Calculated properties

Within r²SCAN+rVV10, a free-standing (001) slab of polar orthorhombic (Pca21) HfO$_2$ with 2 cation layers (polar along c, 1 F⁻_ads (positive face) and 1 F_O (negative face) per 26 Å² surface cell, polarity labels refer to the as-cut slab) (remark: not checked against measurements; the film left that phase as it relaxed, and what it became depends on the search) is found to have an excess stress per surface in the direction of the 5.01 Å cell edge (positive values tensile) of -0.37 N/m, a surface excess stress per side of the slab, at right angles to the 5.01 Å cell axis (negative if compressive) of -1.25 N/m and a magnitude of the excess shear stress per face along the 5.01 Å cell edge of 1.04 N/m.